Simulation summary

formula	symmetry	method	result
Ti<sub>5</sub>Cu<sub>7</sub>	P-3m1, #164	EAM (force field)	minimum optical phonon frequency ω<sub>min</sub> at the Γ point (imaginary modes negative) 33.51 cm⁻¹
Mn<sub>2</sub>CuGa	F-43m, #216	PET-OMat-S (machine-learned potential)	minimum optical phonon frequency ω<sub>min</sub> at the Γ point (imaginary modes negative) 158.3 cm⁻¹
wolframite InTaO4	P2/c	GGA-PBEsol	minimum optical phonon frequency ω<sub>min</sub> at the Γ point (imaginary modes negative) 106.2 cm⁻¹; one-third of the trace of the high-frequency dielectric tensor 4.936; polarization-averaged long-wavelength refractive index 2.222
Y<sub>6</sub>Te<sub>2</sub>S	C2/m, #12	PET-MAD-S 1.6 (machine-learned potential)	minimum optical phonon frequency ω<sub>min</sub> at the Γ point (imaginary modes negative) 35.56 cm⁻¹
CrPt<sub>6</sub>In	P4/mmm, #123	MACE-MPA-0 (machine-learned potential)	minimum optical phonon frequency ω<sub>min</sub> at the Γ point (imaginary modes negative) 73.12 cm⁻¹
Ru<sub>3</sub>Pt<sub>2</sub>Ni	C2/m, #12	MACE-MPA-0 (machine-learned potential)	minimum optical phonon frequency ω<sub>min</sub> at the Γ point (imaginary modes negative) 83.61 cm⁻¹
La2Ru4GeSb3	P-4m2	SevenNet-0 (machine-learned potential)	minimum optical phonon frequency ω<sub>min</sub> at the Γ point (imaginary modes negative) 47.58 cm⁻¹
TiRhP	Pnma, #62	GGA-PBEsol	minimum optical phonon frequency ω<sub>min</sub> at the Γ point (imaginary modes negative) 106.3 cm⁻¹